DFT results

crystal, space group, case, functional, remark, result
BiIn4Se3, I4/mmm, -, r²SCAN+rVV10, -, shear modulus 24 GPa; Young's modulus 64 GPa
Ca3Ga2Hf2SiO12 (110), "I41/acd, tetragonal", -, DFT-r2SCAN, -, surface energy 1.86 J/m2
GeSiSe3, "P21/c, monoclinic", -, r²SCAN+D4, without LO-TO splitting, highest zone-center phonon 453 cm-1
BiZnO3, "R3, rhombohedral", -, Boltzmann equation in r²SCAN, -, "share of the lattice thermal conductivity that is tunnelling between modes at 300 K by the Boltzmann equation in r2SCAN 28.00 %; ratio of the best direction's lattice thermal conductivity to the worst's at 300 K by the Boltzmann equation in r2SCAN 1.08; lattice thermal conductivity in its worst direction at 300 K by the Boltzmann equation in r2SCAN 1.90 W/(m K); mean width of the phonons, as a share of their frequency, at 300 K by the Boltzmann equation in r2SCAN 6.90 %; mean lattice thermal conductivity in r2SCAN at 300 K 1.99 W/(m K)"
SrAu3Al3, Pmmn, -, DFT-r2SCAN, -, volume 19.7 Å³/atom
Ba3Pt7B2, "R-3m, rhombohedral", -, DFT-r2SCAN, -, shear modulus 49 GPa; Young's modulus 130 GPa
ZnGaPS, R3m, -, r²SCANh, -, magnetic moment 0.00 μB/atom
LiBi, P4/mmm, -, "Meep, on r²SCAN+rVV10", -, wire-grid extinction ratio at 193 nm 13.3 dB; wire-grid transmittance at 193 nm 30 %
Pr3HfSb5, "P63/mcm, hexagonal", -, DFT-r2SCAN, -, width of the hyperbolic range of photon energy 0.00 eV; chroma C* 2; lightness L* 77.1; redness a* -1; yellowness b* 2; least plasma energy over polarisations 1.90 eV
Cu13Al3, P4/mmm, -, "r²SCAN, at 300 K with vibrations", -, volume at 300 K with vibrations by r2SCAN 12.10 Å³ per atom
K4Hf5O12, "P-3m1, trigonal", -, DFT-PBEsol, -, root-mean-square radius of the self-trapped hole 1.97 Å; hole self-trapping energy by the polaron equations 0.48 eV
Ni4SnSb12, "Im-3, cubic", -, DFT-r2SCAN, -, density 7.61 g/cm³; energy above competing phases 74 meV/atom; cohesive energy 3.13 eV/atom; states at Fermi level 0.55 per eV per atom
strontium metagermanate, "P-1, triclinic", "temperature: 300, mass of: Ge, mass: 28.1", "Boltzmann equation in r²SCAN, with Ge's mass set to 28.1", -, "mean lattice thermal conductivity at 300 K by the Boltzmann equation in r2SCAN, with one element's mass changed 2.17 W/(m K); lattice thermal conductivity in its best direction at 300 K by the Boltzmann equation in r2SCAN, with one element's mass changed 2.61 W/(m K); lattice thermal conductivity in its worst direction at 300 K by the Boltzmann equation in r2SCAN, with one element's mass changed 1.68 W/(m K); ratio of the best direction's lattice thermal conductivity to the worst's at 300 K by the Boltzmann equation in r2SCAN, with one element's mass changed 1.55; mean lattice thermal conductivity with one isotope of each element at 300 K by the Boltzmann equation in r2SCAN, with one element's mass changed 2.18 W/(m K); mean width of the phonons, as a share of their frequency, at 300 K by the Boltzmann equation in r2SCAN, with one element's mass changed 2.52 %"
Cu4Zn3Ga2, "P4/mmm, tetragonal", -, DFT-r2SCAN, -, volume 13.4 Å³/atom
indium(II) telluride, "Fm-3m, cubic", spin-orbit: if heavy, "the bands' velocities (r²SCAN, with PBEsol's spin-orbit correction)", -, "plasma energy in r2SCAN, with any correction for spin-orbit coupling 6.57 eV"
Ni3Si, Pm-3m, "(211) surface, no spin", r²SCAN+rVV10, -, work function 4.86 eV